Simulation summary

We ran LDA on r2SCAN+rVV10 geometries on a shorted capacitor of polar (Pca21) ZrO2 (001) between Ti-ended TiN(111) electrodes (8 cation planes thick, rock-salt TiN strained to fit the film, abrupt single-domain model, polarization counted from cubic fluorite, with 1/2 H added for each outermost cation at its top interface, polarized toward the top interface) (remark: not checked against measurements; includes any change in the interface's reconstruction) and found that its change in total energy upon H addition to the stoichiometric interface, vs. H<sub>2</sub> at 0 K, uncorrected is -1.18 eV per H added.

We ran RPBE on r2SCAN+rVV10 geometries on a shorted capacitor of wurtzite Al0.67Sc0.33N (0001) between Mo(110) electrodes (8 cation planes thick, ordered alloy with zigzag chains of the rarer cation, bcc Mo strained to fit the film, abrupt single-domain model, with 1/3 H added for each outermost cation at its top interface, polarized away from the top interface) (remark: not checked against measurements; includes any change in the interface's reconstruction) and found that its change in total energy upon H addition to the stoichiometric interface, vs. H<sub>2</sub> at 0 K, uncorrected is 0.21 eV per H added.